crystal; system; theory; remark; result
a free-standing (101) film of 8 cation layers cut from polar orthorhombic (Pca21) HfO2; polar axis c, with 3 H2O taken up on each face per 36 Å² cell; r²SCAN+rVV10; "not checked against measurements; it may have no barrier to the lower form; sensitive to the arrangement of H; only metastable; the k-mesh can miss a band edge"; Eea relative to the bulk conduction-band edge (positively polarised face) -0.04 eV
unsupported 8-cation-layer Hf0.5Zr0.5O2 (210) slab cleaved from the antipolar Pbca phase; cations ordered in alternating Hf and Zr planes, 3 H2O added to each face of the 73 Å² surface cell, Miller indices for a 10.0 × 5.2 × 5.1 Å cell; one-shot HSE06 on r²SCAN+rVV10 orbitals and geometries; "not checked against measurements; sensitive to the arrangement of H; the k-mesh can miss a band edge"; "electron affinity Eea of the termination with the higher vacuum energy, using the bulk conduction band edge 1.68 eV; electron affinity (EA) based on the bulk conduction band edge, on the side where the vacuum level is lower 1.60 eV"
a free-standing (110) film of 4 cation layers cut from α-PbO2-type (Pbcn) TiO2; indexed on a 4.5 × 5.5 × 4.9 Å cell, with 2 H2O taken up on each face per 35 Å² cell; one-shot HSE06 on r²SCAN+rVV10 orbitals and geometries; "not checked against measurements; sensitive to the arrangement of H; one-shot gaps come out too wide in this compound; the k-mesh can miss a band edge"; bulk-referenced electron affinity (average of the two surfaces) 3.90 eV
a free-standing (101) film of 8 cation layers cut from tetragonal (P42/nmc) ZrO2; indexed on a 3.6 × 3.6 × 5.2 Å cell, with 4 × (O replaced by 2 F) on each face per 45 Å² cell; r²SCAN+rVV10; "not checked against measurements; it may have no barrier to the lower form; only metastable; the k-mesh can miss a band edge"; electron affinity (EA) based on the bulk conduction band edge, on the side where the vacuum level is lower 3.73 eV